Computed values

According to PBE+D3, ordered MgSe0.2Te0.8 (R3m, no. 160) has a hole mass (harmonic mean over directions) of 0.504 m_e. According to GFN1-xTB (tight binding), ordered Sn0.375Ge0.625 (P-43m, no. 215) has a volume of 27.1 Å³ per atom.